The (100) surface of Mg-Hg compound MgHg2 (space group I4/mmm) (film thickness 9.8 Å) was studied in DFT (LDA) (remark: doubtful), where its density of states within about 0.2 eV of the Fermi energy equals 0.433 states/eV per atom.
Within DFT-PBEsol, MnNiTe2 (space group P-3m1) is found to have a density of states within about 0.2 eV of the Fermi energy of 0.608 states/eV per atom, an average electron speed at the Fermi level of 4.162 10⁵ m/s, a spin polarisation in the vicinity of the Fermi level of 3.71 % and a largest local magnetic moment (spin contribution) of 3.204 Bohr magnetons.
The (010) surface of W-Mo compound WMo (space group Cmmm) (film thickness 11.1 Å) was studied in DFT-PBE, where its density of states within about 0.2 eV of the Fermi energy equals 0.746 states/eV per atom.
The (010) surface of cobalt nickel silicide (CoNiSi2) (space group Pmc21) (film thickness 5.7 Å) was studied in DFT-PBE, where its density of states within about 0.2 eV of the Fermi energy equals 0.749 states/eV per atom.
Within RPBE, the (111) surface of Mn (space group Fm-3m) (18.2 Å film) (remark: doubtful) is found to have a density of states within about 0.2 eV of the Fermi energy of 1.366 states/eV per atom.
Within DFT-PBEsol, the Ir-Pt compound Ir3Pt (space group Pmmn) is found to have a density of states within about 0.2 eV of the Fermi energy of 1.051 states/eV per atom.
Within DFT-PBE, Ta2Mo (space group Fmmm) is found to have a density of states within about 0.2 eV of the Fermi energy of 0.915 states/eV per atom, an average electron speed at the Fermi level of 5.483 10⁵ m/s, a Voigt–Reuss–Hill shear modulus of 68.72 GPa, a Hill Young's modulus EH of 186.1 GPa, a νH of 0.354 and an aggregate compressional wave velocity VP of 4.567 km s⁻¹.
Within DFT-PBEsol, iridium dioxide(100) (space group P42/mnm) (film thickness 4.5 Å) is found to have a density of states within about 0.2 eV of the Fermi energy of 0.872 states/eV per atom.
VW2Ge2Si4(010) (space group Fmmm) (film thickness 4.0 Å) was studied in DFT-PBE, where its density of states within about 0.2 eV of the Fermi energy equals 1.177 states/eV per atom.
The (010) surface of tantalum tungsten silicide (TaWSi4) (space group Cmmm) (film thickness 4.0 Å) was studied in DFT-PBE, where its density of states within about 0.2 eV of the Fermi energy equals 1.065 states/eV per atom.
Within DFT-PBEsol, the (010) surface of VW3 (space group Cmmm) (8.9 Å film) is found to have a density of states within about 0.2 eV of the Fermi energy of 0.783 states/eV per atom.
The (110) surface of MnAu4 (space group I4/m) (4.6 Å film) was studied in DFT-PBEsol, where its density of states within about 0.2 eV of the Fermi energy equals 0.328 states/eV per atom and its spin polarisation in the vicinity of the Fermi level equals -11.31 %.
Within PBE+D3(BJ), a film, in (111) orientation, of Li-Cd compound LiCd (roughly 8 angstroms thick) is found to have a density of states within about 0.2 eV of the Fermi energy of 0.426 states/eV per atom.
Within DFT-PBEsol, the (100) surface of titanium vanadium oxide (TiVO4) (space group Cmmm) (film thickness 12.9 Å) is found to have a density of states within about 0.2 eV of the Fermi energy of 0.291 states/eV per atom, a spin polarisation in the vicinity of the Fermi level of 95.49 % and a largest local magnetic moment (spin contribution) of 0.941 Bohr magnetons.
Pt2GeSi (space group P21/m) was studied in rSCAN, where its density of states within about 0.2 eV of the Fermi energy equals 0.247 states/eV per atom.
Within DFT-PBEsol, fcc calcium(110) (space group Fm-3m) (film thickness 9.8 Å) is found to have a density of states within about 0.2 eV of the Fermi energy of 1.322 states/eV per atom.
Within DFT (r2SCAN), the Ti-Cu compound Ti2Cu (space group I4/mmm) is found to have a density of states within about 0.2 eV of the Fermi energy of 0.473 states/eV per atom and an average electron speed at the Fermi level of 3.609 10⁵ m/s.
bcc tantalum metal was studied in DFT-PBE, where its density of states within about 0.2 eV of the Fermi energy equals 1.352 states/eV per atom and its average electron speed at the Fermi level equals 5.868 10⁵ m/s.
Within DFT (LDA), dhcp aluminum(10-11) (film thickness 7.8 Å) is found to have a density of states within about 0.2 eV of the Fermi energy of 0.435 states/eV per atom.
Within DFT-PBEsol, the (010) surface of hafnium platinum silicide (HfPtSi2) (space group Pmn21) (film thickness 5.7 Å) is found to have a density of states within about 0.2 eV of the Fermi energy of 0.499 states/eV per atom.
the Mg-Al compound MgAl (space group R-3m) was studied in DFT-PBEsol, where its density of states within about 0.2 eV of the Fermi energy equals 0.397 states/eV per atom and its average electron speed at the Fermi level equals 12.00 10⁵ m/s.
The (110) surface of Ti-Pd compound Ti3Pd5 (space group P4/mmm) (film thickness 7.0 Å) was studied in DFT (r2SCAN), where its density of states within about 0.2 eV of the Fermi energy equals 0.788 states/eV per atom.
platinum nickel silicide (PtNiSi2) (space group Pmn21) was studied in DFT-PBE, where its density of states within about 0.2 eV of the Fermi energy equals 0.291 states/eV per atom.
hafnium nickel silicide (HfNi2Si2) (space group I4/mmm) was studied in DFT-PBE, where its density of states within about 0.2 eV of the Fermi energy equals 0.526 states/eV per atom.
The (100) surface of lanthanum copper germanide (LaCu2Ge2) (space group I4/mmm) (film thickness 6.3 Å) was studied in DFT-PBEsol, where its density of states within about 0.2 eV of the Fermi energy equals 0.562 states/eV per atom.
Within DFT-PBEsol, the (10-10) surface of NiPt (space group R-3m) (3.8 Å film) is found to have a density of states within about 0.2 eV of the Fermi energy of 1.798 states/eV per atom, a spin polarisation in the vicinity of the Fermi level of -51.27 % and a largest local magnetic moment (spin contribution) of 0.906 Bohr magnetons.
Within DFT-PBEsol, the (010) surface of titanium iridium silicide (TiIrSi2) (space group P21/m) (film thickness 8.0 Å) is found to have a density of states within about 0.2 eV of the Fermi energy of 0.625 states/eV per atom.
fluorite-type lutetium dihydride was studied in DFT-PBE, where its density of states within about 0.2 eV of the Fermi energy equals 0.196 states/eV per atom and its average electron speed at the Fermi level equals 7.150 10⁵ m/s.
Within PBE+D4, a film, in (11-20) orientation, of calcium aluminum silicide (CaAlSi) (film thickness ~10 Å, plane indexed on the ordered lattice, Sr replacing the outermost Ca atoms) is found to have a density of states within about 0.2 eV of the Fermi energy of 0.432 states/eV per atom.
Within PBE+D2, the (0001) surface of Fe-Co compound FeCo2 (space group P-3m1) (film thickness 12.1 Å) is found to have a density of states within about 0.2 eV of the Fermi energy of 1.205 states/eV per atom, a spin polarisation in the vicinity of the Fermi level of -68.05 % and a largest local magnetic moment (spin contribution) of 2.446 Bohr magnetons.
Within DFT-PBEsol, the (001) surface of tin germanide (Sn3Ge) (space group C2/c) (film thickness 6.0 Å) (remark: doubtful) is found to have a density of states within about 0.2 eV of the Fermi energy of 0.477 states/eV per atom.
Within DFT-PBEsol, orthorhombic nickel monosilicide(100) (space group Pnma) (film thickness 12.8 Å) is found to have a density of states within about 0.2 eV of the Fermi energy of 0.427 states/eV per atom.